Computed values

parallel bilayer of GaSe-type InS on ZrSe2 sliding from AbC AbbA to AbC BccB stacking, sites lettered from the bottom, anions in capitals, strained to a common lattice; DFT-LDA (remark: not checked against measurements); peak interlayer shear stress (out of AbC AbbA stacking) 537 MPa
bilayer of BiTeI (Te-Bi-I from the bottom) on BiTeI (I-Bi-Te from the bottom) sliding from AcB CbA to AcB AcB stacking, sites lettered from the bottom, anions in capitals; r2SCAN+rVV10 (remark: not checked against measurements); peak interlayer shear stress (out of AcB AcB stacking) 385 MPa
bilayer of GaSe-type GaInS2 (S-Ga-In-S from the bottom) on SnS2 sliding from AbC AbbA to AbC BccB stacking, sites lettered from the bottom, anions in capitals, strained to a common lattice; DFT-LDA (remark: not checked against measurements); peak interlayer shear stress (out of AbC AbbA stacking) 430 MPa
bilayer of MoSiGeN4 (N-Ge-N-Mo-N-Si-N from the bottom) on MoSi2N4 sliding from AbBcBbA BaAcAaB to AbBcBbA CbBaBbC stacking, sites lettered from the bottom, anions in capitals, strained to a common lattice; DFT-LDA (remark: not checked against measurements); peak interlayer shear stress (out of AbBcBbA BaAcAaB stacking) 1116 MPa
parallel bilayer of H-WTe2 on GaS sliding from AbbA BcB to AbbA CaC stacking, sites lettered from the bottom, anions in capitals, strained to a common lattice; DFT-LDA (remark: not checked against measurements); peak interlayer shear stress (out of AbbA CaC stacking) 572 MPa